First-principles data

(CH3)3CNH2/Mo(110) with 1.7 preadsorbed C6H5C2H5 per nm² (1.75 nm² cell, PhEt: ethylbenzene) was studied in rev-vdW-DF2 (remark: the search may have missed a lower arrangement of the layer), where its shortest N–Mo bond length between adsorbate and surface equals 2.34 Å, its C–C bond length in the adsorbate equals 1.53 Å and its adsorbate C–N bond length equals 1.51 Å.